Computed values

According to r2SCAN on r2SCAN+rVV10 geometries, a surface N atom (bonded to 2 Si, and to Hf of the adsorbate; accepting an H bond from N; 1.5 Å below the adsorbate-free surface's top heavy atom) beside reacted HfBr4 (split into Br3Hf (on N) and Br (on Si)) on Si3N4 (amorphous, 4.3 NH2 + 4.3 NH per nm²) (surface coverage 0.86 nm⁻²) (remark: one small patch, and a learned potential made the glass; the surface is metastable, as it has a lower form; other products may be lower) has a Bader charge of N (ground state) of -2.15 e and a Bader charge of N (with the core hole, counting its charge) of -1.64 e.